Ta on Ti's site in anatase TiO2 [I41/amd] was studied in DD-RSH-CAM + a hydrogenic model with r2SCAN's band mass (remark: spin-orbit coupling matters here, and is left out; less sure for a partly filled d or f shell; this method missed its lab check), where its (+/0) level relative to the valence band maximum equals 4.66 eV and its (+/0) level's depth below the conduction band minimum equals 0.00 eV.
the gas-phase DEA reaction WCl$_2$Br$_3$ + e⁻ → WCl$_2$Br$_2$⁻ + Br was studied in PBE0-D3(BJ)//ωB97X-D3(BJ) (remark: not checked against measurements), where its E$_{th}$ (thermochemical, 0 K) equals -0.07 eV.